Calculated properties

Task: estimate the transition-state theory with Eckart tunneling on ωB97M-V//ωB97X-D3(BJ) result for the gas-phase protolysis Ti(N(CH3)2)2Cl2 + HI → Ti(N(CH3)2)Cl2I + HN(CH3)2 (remark: this method missed its lab check on rates; overstated, as the saddle lies below the reactants).
Answer: log10 of the reaction probability per collision (100 °C, high-pressure limit) -3.0, log10 of the reaction probability per collision (200 °C, high-pressure limit) -3.3, log10 of the reaction probability per collision (300 °C, high-pressure limit) -3.4 and log10 of the reaction probability per collision (400 °C, high-pressure limit) -3.5

Q: What does RPBE on rescaled r2SCAN geometries give for a free-standing (100) nanofilm (thickness 5.08 nm) of TiN (Fm-3m) (24 atomic layers, 300 K, current along [001]) (remark: not checked against measurements)?
A: The ballistic conductance per width is 71.7 G₀/nm, the ballistic conductance per cross-sectional area is 1.08 ×10¹⁵ S/m², the ratio to the bulk's ballistic conductance per area is 0.986 and the ratio to the bulk's conductivity (at the same constant relaxation time) is 0.928.

Task: estimate the PBEsol (partly with r2SCAN force constants) + T-matrix and Boltzmann transport result for a Na interstitial defect in wurtzite GaN (charge +1, no free-carrier scattering, 1e20 defects/cm³, averaged over directions) (remark: the same calculation in r2SCAN missed its lab check on dopants that give free carriers; the defect's scattering is probably a little low).
Answer: lattice thermal conductivity at 200 K 219 W/(m K), lattice thermal conductivity at 400 K 99.3 W/(m K) and lattice thermal conductivity at 600 K 66.5 W/(m K)

Q: What does PBEsol on r2SCAN+rVV10 geometries give for the Mo(110)/w-Al0.67Sc0.33N(0001)/Mo(110) capacitor in short circuit (8 cation planes thick, ordered alloy with zigzag chains of the rarer cation, bcc Mo strained to fit the film, abrupt single-domain model, with Sc in place of all the outermost cations at its top interface, polarized toward the top interface) (remark: the same calculation in HSE06 missed its lab check)?
A: The electron barrier (interface that the polarization points away from) is 0.78 eV, the electron barrier (interface that the polarization points toward) is 1.93 eV, the hole barrier (interface that the polarization points away from) is 2.12 eV and the hole barrier (interface that the polarization points toward) is 0.97 eV.

Task: estimate the harmonic transition-state theory on RPBE//rev-vdW-DF2 result for the reaction Ru(C6H6)(chd)* → Ru(C6H6)* + chd* on Al-terminated RuAl(100) precovered with 6.2 CH3 per nm² (1.61 nm² cell, chd: 1,3-cyclohexadiene) (remark: the path may rise further; only an estimate, as no saddle converged; may be too fast, as any rise to the separated fragments isn't counted; further bonds break past the saddle; the reactant is unbound in this method, so this means little).
Answer: log10 of the forward rate constant in s⁻¹ (200 °C) -48.7, log10 of the forward rate constant in s⁻¹ (300 °C) -38.1 and log10 of the forward rate constant in s⁻¹ (400 °C) -30.7

Task: estimate the HSE06 on r2SCAN geometries result for a Zn atom (bonded to 4 O; 3.26 Å from the defect) at interstitial H (charge -1; as H on metal; nearest metals Zn at 1.6 Å, Zn at 1.7 Å, Zn at 2.3 Å, Zn at 2.5 Å and Ga at 2.9 Å) in amorphous Ga-Zn oxide (Ga:Zn = 1:2) (remark: such values missed their lab check; a learned potential made the glass; usually not the lowest form at this charge).
Answer: quadrupole coupling C_Q of ⁶⁷Zn 19.9 MHz

Q: What does RPBE ΔSCF on r2SCAN+rVV10 geometries give for a C atom (bonded to O and Co, and to Ir of the surface; one of 2 alike) of intact adsorbed CoCp(CO)2 on Ir(111)-(2×2)-O (θ = 1/4, fcc sites) (coverage 0.98 per nm²) (remark: not checked against measurements; at best metastable, as a reacted form is lower; a bond of the surface opens)?
A: The core-level C 1s binding-energy shift (relative to C bonded to O and Co in gaseous CoCp(CO)2, after adding the adsorbate-free surface's work function) is -1.37 eV.

Q: What does rev-vdW-DF2//r2SCAN+rVV10 give for CH4 adsorbate on bixbyite Y2O3(111) bearing 9.3 F per nm² from fluorination (coverage 0.52 per nm², intact) (remark: not checked against measurements; one of several forms of this termination)?
A: The adsorption energy (negative if bound) is -0.15 eV.

Task: estimate the HSE06 ΔSCF on r2SCAN+rVV10 geometries result for an F atom (bonded to Hf of the surface; accepting an H bond from O) of reacted F2 (split into 2 × F (on Hf)) on hydroxylated monoclinic HfO2(001), with 7.6 bridging OH per nm² (coverage 0.95 per nm²) (remark: not checked against measurements; other products may be lower).
Answer: core-level F 1s binding-energy shift (relative to F bonded to F in gaseous F2) -7.50 eV

Task: estimate the r²SCAN result for an O atom (bonded to 2 In, 1 Ga and 1 Zn; 2.68 Å from the defect) at an O vacancy holding two H (charge 0; as two H on metals; the missing O was bonded to 3 In and 1 Zn; nearest metals Zn at 2.3 Å, In at 2.3 Å, In at 2.4 Å, In at 2.5 Å and In at 3.0 Å) in amorphous oxide with a metal composition of In:Ga:Zn = 1:3:6 (remark: such values missed their lab check; a learned potential made the glass).
Answer: quadrupole coupling C_Q of ¹⁷O 2.79 MHz and field-gradient asymmetry η 0.18

Q: What does r2SCAN + Landauer transport give for the Ag-decorated (21-31) twin boundary of hcp-Ru (substituting for Ru, 3.21 solute atoms per nm²) (remark: this method missed its lab check on pure metals' clean boundaries; may not be converged)?
A: The specific resistance added to the clean boundary's is 0.078 fΩ m², the specific resistance is 0.845 fΩ m², the mean electron reflection probability is 56.1 % and the Landauer conductance per area is 0.6643 ×10¹⁵ S/m².

Task: estimate the r2SCAN+rVV10 result for wurtzite AlN with Ga on 12.5% of the cation sites and La on 12.5% of the cation sites (stress-free, one quasi-random Al36Ga6La6N48 cell, lowest unconstrained path found for polarization reversal in 48 formula units) (remark: not checked against measurements).
Answer: switching barrier 48.3 meV per formula unit

Q: What does HSE06+rVV10 on r2SCAN+rVV10 geometries give for one Zr atom on free-standing monolayer 1T-SnS2 with two S vacancies, one in each face and as close as they can be (remark: not checked against measurements; a trap on the path costs more to leave)?
A: The barrier to pass through the sheet from where it lands is 1.97 eV.

Q: What does HISS give for a normal Si-O bond in the near-interface region of SiO2 on the polar faces of GaN (1.3 Å into the amorphous SiO2 from interface 1, the Ga face, (0001), of GaN against SiO2, total charge 0, reaction: among the atoms of Si-O + HCl, a step that breaks O-H and forms O-H) (remark: one path at one site in one model; not checked against measurements)?
A: The energy of the initial state relative to the neutral site alone and HCl in the gas is -1.14 eV and the energy of the final state relative to the neutral site alone and HCl in the gas is -1.39 eV.

Q: What does LDA on r2SCAN+rVV10 geometries give for a shorted capacitor of polar (Pca21) Hf0.5Zr0.5O2 (111) between Pt(111) electrodes (6 cation planes thick, ordered alloy, fcc Pt strained to fit the film, abrupt single-domain model, polarization counted from cubic fluorite, with 1/2 O added and 1/2 H added for each outermost cation at its top interface, polarized away from the top interface) (remark: not checked against measurements; an electrode reconstructed; an electrode reconstructed in the reference capacitor)?
A: The shift of the top interface's electron barrier from the stoichiometric interface's is 0.48 eV.

Task: estimate the HSE result for a pair made of substitutional As on the Ge site and substitutional Sb on the Ge site in rutile GeO2 (P42/mnm) (in its lowest form at each charge) (remark: the pair may not be bound; its two charges lie on unlike sites or axes; not checked against measurements).
Answer: transition level above the valence band top at a hydrostatic volume change of -1.5% (+2/0) 3.392 eV, transition level above the valence band top at a hydrostatic volume change of +1.5% (+2/0) 3.151 eV, transition level above the valence band top at -2% biaxial strain in the (001) plane (+2/0) 3.462 eV, transition level above the valence band top at +2% biaxial strain in the (001) plane (+2/0) 3.157 eV, transition level above the valence band top at -1% strain under uniaxial stress along [100] (+2/0) 3.295 eV and transition level above the valence band top at +1% strain under uniaxial stress along [100] (+2/0) 3.252 eV

Q: What does TASK on r2SCAN geometries give for β-Ga2O3 (C2/m) with Se on 4.17% of the Ga sites (1.6×10²¹ cm⁻³) (periodic array of neutral dopants, site beside 4 O, at the undoped r2SCAN lattice, site symmetry m, no spin-orbit coupling) (remark: not checked against measurements; another form is close in energy, and other methods may prefer it)?
A: The magnetic moment per dopant is 1 μB, the magnetic moment on Se is 0.47 μB and the magnetic moment on Se's neighbors is 0.30 μB.

Q: What does LAK on r2SCAN geometries give for hexagonal ZnO (P63mc) in which Be substitutes for 1.39% of the Zn (dopant concentration 5.9×10²⁰ cm⁻³) (periodic array of neutral dopants, at the undoped r2SCAN lattice, no spin-orbit coupling) (remark: not checked against measurements)?
A: The shift of the valence band edge on doping (aligned at the host's cores) is -0.024 eV, the spectral weight kept by the valence band edge is 97 %, the share of the valence band edge on Be is 0.0 %, the shift of the conduction band edge on doping (aligned at the host's cores) is 0.006 eV, the spectral weight kept by the conduction band edge is 100 % and the share of the conduction band edge on Be is 0.4 %.

Task: estimate the r²SCAN result for substitutional Re on the In site in ZB InP (net spin 1 μB at charge +1 and 0 μB at charge 0) (remark: this method missed its lab check).
Answer: transition level above valence band (+1/0) 0.38 eV and transition level below conduction band (+1/0) 0.65 eV

Task: estimate the HSE06 ΔSCF on r2SCAN+rVV10 geometries result for an O atom (bonded to O, and to Si of the surface; one of 2 alike) of intact adsorbed O3 on pristine (10-10) facet of β-phase Si3N4 (coverage 0.76 per nm²) (remark: its lab check passed, but had no case like this; a bond of the surface opens; less sure, as electrons probably drifted into a level that the hole pulls down).
Answer: core-level O 1s binding energy (from the vacuum level of the adsorbate-free surface, calibrated to one measured line) 538.47 eV

Q: What does HSE06 on r2SCAN geometries give for an O atom (bonded to 3 In; 2.80 Å from the defect) at an O vacancy with one H 2.7 Å away (charge -1; as H on metal; the missing O was bonded to 4 In; the metals nearest to the vacant site are In at 1.9 Å, In at 2.3 Å, In at 2.6 Å, In at 2.7 Å and In at 2.8 Å) in amorphous oxide with a metal composition of In:Ga:Zn = 3:1:1 (remark: such values missed their lab check; a learned potential made the glass; it may ionize in a larger cell; metals trap two of the electrons, and in HSE06 such forms are almost never as stable as charge +1)?
A: The quadrupole coupling C_Q of ¹⁷O is 5.90 MHz.

Q: What does HSE give for an O vacancy in the interfacial region between an amorphous Al2O3 film and the ZnO(11-20) substrate (5.3 Å into the amorphous Al2O3 from interface 1, at a site bonded to 3 Al, Fermi level at the VBM of ZnO, against O2 molecules) (remark: one site in one model; includes a wider rearrangement of the stack; not converged with the cell's size; a lower structure may be missing; not checked against measurements)?
A: The formation energy (charge +2) is -1.02 eV.

Task: estimate the PBEsol on r2SCAN geometries result for La on Ru's site in amorphous Ru70Ta30 (mean over sites) (remark: not checked against measurements; a learned potential made the glass; some hops differ from the host atom's; only 1 site gave a value; sites were chosen for an easy hop of the host's atom).
Answer: binding energy to a neighbouring Ru vacancy (positive if they attract) 2.46 eV

Task: estimate the harmonic transition-state theory on rev-vdW-DF2 result for Si3H8* + I* → SiH3SiH2SiH2* + HI* on Si-terminated NbSi2(10-12) with an I precoverage of 5.2 per nm² (1.53 nm² cell) (remark: this method missed its lab check on clean surfaces' barriers; an adsorbed state may be short-lived; the barrier may be too high, as the path starts above the reactants' lowest state; the surface itself rearranges).
Answer: log10 of the forward rate constant in s⁻¹ (200 °C, per site at unit coverages) -7.6, log10 of the forward rate constant in s⁻¹ (300 °C, per site at unit coverages) -4.2 and log10 of the forward rate constant in s⁻¹ (400 °C, per site at unit coverages) -1.8

Q: What does r2SCAN on r2SCAN+rVV10 geometries give for a surface O atom (bonded to 2 Zn, and to B of the adsorbate; 1.8 Å below the adsorbate-free surface's top heavy atom) beside reacted B2H6 (rearranged) on fluorinated w-ZnO(10-10), 11.9 F nm⁻² (coverage 0.75 per nm²) (remark: the surface is metastable, as it has a lower form; other products may be lower)?
A: The Bader charge of O (ground state) is -1.43 e and the Bader charge of O (with the core hole, counting its charge) is -0.86 e.

Q: What does r2SCAN+rVV10 with PBEsol's Born charges and ε∞ give for anatase TiO2 co-doped with 1 Gd substituting for Ti and 1 interstitial H per 16 formula units (lowest arrangement found, stress-free, space group Pm, the ideal anatase cell's axes a ≤ b, single domain at 0 K and fixed strain) (remark: this method missed its lab check; functionals disagree on whether it's polar)?
A: The mean static permittivity is 44.8, the static permittivity along a is 54.4, the static permittivity along b is 52.1 and the static permittivity along c is 27.9.

Task: estimate the HISS result for N replacing O near the interface of an amorphous Al2O3 layer on amorphous InGaZn4O7 (2.2 Å into the amorphous InGaZn4O7 from interface 1) (remark: one site in one model; the same calculation in HSE06 missed its lab check).
Answer: transition level above valence band of amorphous InGaZn4O7 (0/-1) 2.32 eV

Q: What does rev-vdW-DF2//r2SCAN+rVV10 give for the etch reaction SnF4(s) + 3 CF3COOH(g) → SnF(CF3COO)3(g) + 3 HF(g) of bulk solid phase of SnF4 (I4/mmm) (remark: only r2SCAN+rVV10 has a lab check's verdict)?
A: The overall reaction energy per atom removed is 1.24 eV.

Q: What does rev-vdW-DF2 give for the band of the bend of SiH bonded to three Si (4 modes per cell) beside the reacting site before the step SiH2Cl2(g) → SiHCl2* + H* (at two bonded surface atoms (bare Si and bare Si)) on H/Si(110) (H-capped everywhere but the reacting site) (1.3 nm² cell) (remark: not checked against measurements)?
A: The infrared intensity (per cell, field normal to the surface) is 2.5 km/mol.

Q: What does r²SCAN give for an O atom (bonded to 3 Ga; 3.81 Å from the defect) at an O vacancy holding two H (charge +2; as one H on metal and a hydroxyl; the missing O was bonded to 3 Ga; nearest metals Ga at 1.8 Å, Ga at 1.9 Å, Ga at 2.3 Å, Ga at 3.0 Å and Ga at 3.7 Å) in glassy Ga2O3 (remark: such values missed their lab check; a learned potential made the glass)?
A: The quadrupole coupling C_Q of ¹⁷O is 6.41 MHz and the field-gradient asymmetry η is 0.52.

Task: estimate the HSE06-D3//r2SCAN+rVV10 result for SiMe3(NMe2) adsorbed on bare amorphous Al2O3 (coverage 0.90 per nm², reacted: split into SiC4H12N (on Al and O) and CH3 (on Al), 1 Si-C bond opened) (remark: not checked against measurements; one small patch, and a learned potential made the glass; other products may be lower).
Answer: reactive adsorption energy from the gas (negative if exothermic) -2.64 eV

Q: What does BEEF-vdW on rev-vdW-DF2 geometries give for an ordered monolayer of the amine C10H6F17N (R-NH2 → RNH2*, R = 1H,1H,2H,2H-perfluorodecyl) on bare Pt(111) (2.5 molecules per nm², 1 per cell) (remark: this kind of calculation missed its lab check; such changes were mostly too negative)?
A: The change in work function on coating is -1.35 eV.